When interstitial O in amorphous InGaZnO4 (cooled at 3 K/ps) (at a site where it rests at charge 0 as a peroxide ion, with O bonded to Ga at 1.98 Å, In at 2.13 Å, and O bonded to Zn at 2.01 Å, In at 2.23 Å) is calculated with DD-PBE0 (remark: a learned potential made the glass; not checked against measurements, and a related check on crystals missed; a single hole may be bound too weakly; one site in one model), the (0/-) acceptor level below the conduction band is 1.24 eV, the (-/2-) double acceptor level below the conduction band is 1.49 eV, the (0/-) acceptor level above the valence band is 2.34 eV and the (-/2-) double acceptor level above the valence band is 2.09 eV.